Within HSE06, AcGaF6 in #166 is found to have a computed largest gap near EF of 8.557 eV and a computed occupied-unoccupied gap of 8.557 eV.
Within LDA, the (110) surface of NiCu2Zn3 in P4/mmm (7.5 Å film) is found to have a surface energy per unit area of 2.28 J/m^2.
The (1 1 0) surface of Sc5PtAu4 in #123 (9.4 Å thick) was studied in vdW-DF-cx, where its work function φ equals 3.03 eV.
Fe3Co3Ni in #160 was studied in MEAM (force field), where its atomic volume equals 11.4 Å³/atom.